amorphous SiO2 with 4.1 OH per nm², band of the Si-O stretch of OH bonded to Si (mixed with the motion of the slab's own bonds; bend of OH bonded to Si; the higher in wavenumber of 2 such; 2 modes per cell) at the reacting site before the step O-H* + O-SiMe2(NMe2)* → (O)2SiMe2* + HNMe2 (earlier: SiMe2(NMe2)2 binds at O-H and loses NMe2 as HNMe2), 1.5 nm² cell by r2SCAN+rVV10 (remark: such values missed their lab check in r2SCAN+rVV10; one small patch, and a learned potential made the glass) => harmonic wavenumber of the band's lowest mode 981 cm-1, harmonic wavenumber of the band's highest mode 999 cm-1
otherwise H-terminated Si(001)-2×1, band of the bend of GeH bonded to Ge and two Si (2 modes per cell) at the reacting site after the step AsH3(g) → AsH2* + H* (at the two atoms of one dimer (bare Ge and bare Ge)), supercell cross-section 2.4 nm² by r2SCAN+rVV10 (remark: the product may have lower forms) => harmonic wavenumber of the band's lowest mode 555 cm-1, harmonic wavenumber of the band's highest mode 574 cm-1